Simulation summary

Crystal, Symmetry, Functional, Formation energy [eV per atom]
MnWF₆, "R3̄, rhombohedral", r²SCAN, -2.7